First-principles data

| Formula | Case | Functional | Remark | Result |
|---|---|---|---|---|
| gaseous As(OH)2 | name: dihydroxoarsenic | CCSD(T)//ωB97X-D3(BJ) | not checked against measurements | ionisation energy (vertical) 7.79 eV; adiabatic ionisation energy 7.48 eV; EA (vertical) 0.27 eV; adiabatic electron affinity 0.82 eV; VDE (anion) 1.05 eV |
| hydrogen interstitial defect in amorphous In-Ga-Zn oxide of metal composition In:Ga:Zn = 3:1:1 | simulation cell of 168 atoms, sample ID 1, Fermi level at the conduction band bottom, energies vs. ½H2 | HISS | a learned potential made the glass; not checked against measurements; includes a lasting rearrangement of the glass | minimum formation energy across sites in the -1 charge state (O–H configuration with two electrons trapped nearby) -0.46 eV |
| gaseous AlHEt2 | name: diethylhydridoaluminium | ωB97X-D3(BJ) | - | distance from central Al to ligand H 1.596 Å; distance from central Al to ligand C 1.956 Å; angle between two Al–C bonds 121 degrees; angle subtended at Al by C and H 120 degrees |
| reaction [Si(C2H3O2)(OH)4]⁻ + C2H4O2 ⇌ [Si(C2H3O2)2(OH)3]⁻ + H2O in aqueous solution | ligand, in any protonation state: acetate | ωB97M-V/SMD//B3LYP-D4 with no outer waters | not checked against measurements, and ωB97M-V/SMD's mean absolute error on binding constants is 8.1 log units | log K at 25 °C 1.0; ΔrG° at 25 °C -5.9 kJ/mol |
| polar orthorhombic ZrO2 (space group 29) with cation-site Al at 6.25% and compensating O vacancies on 1.56% of the O sublattice | biaxially strained (-1%) (111) film, single Zr30Al2O63 SQS, coherent polarization reversal by exchange of the polar and nonpolar spacer layers | r2SCAN+rVV10 | not checked against measurements; the polar phase is strongly distorted | ΔEsw (switching barrier) 19.6 meV per formula unit; energy of the switched state relative to the initial state, with the dopant sites unchanged 16.8 meV per formula unit; Ps along c (ΔP/2) 38.3 μC cm⁻²; out-of-plane component of the spontaneous polarization (Ps) 22.7 μC cm⁻² |
| polar orthorhombic (Pca21) Hf0.5Zr0.5O2 with Ce on 6.25% of the cation sites | (001) film, εxx = εyy = -1%, single SQS cell (Hf15Zr15Ce2O64), lowest unconstrained switching pathway found, 32 f.u. switched | HSE06 on r2SCAN+rVV10 geometries | not checked against measurements | ΔEsw (switching barrier) 39.7 meV per formula unit |
| amorphous silicon oxycarbide with 9% C and no H (modelled as Si42C10O64) | one Ar atom, at one cell's bottleneck, in a ring of 6 Si, 1 C and 5 O atoms, centred 1.79 Å from the nearest atom of the undisturbed glass, closest contact Ar to O 2.44 Å | r2SCAN+rVV10 | the glass is a bond-switching model | site-to-site jump distance across the barrier 8.1 Å; Δr_max of the glass atoms (initial to final state of the jump) 0.0 Å; saddle-point energy of that single hop relative to its higher-energy endpoint (lower-precision settings) 3.30 eV; single-hop migration barrier from the deeper site (coarser settings) 3.31 eV |
| cubic diamond (carbon) | Zn_{C} defect, μi = μi(pure element) for every species | DFT-HSE06 | not checked against measurements | midgap formation energy 9.70 eV; thermodynamically stable charge state at EF = E_VBM + Eg/2 -1 e; defect formation energy at the valence band maximum (q = +1) 9.41 eV; defect formation energy at the valence band maximum (q = 0) 10.42 eV; defect formation energy at the valence band maximum (q = -1) 12.35 eV; defect formation energy at the valence band maximum (q = -2) 15.37 eV |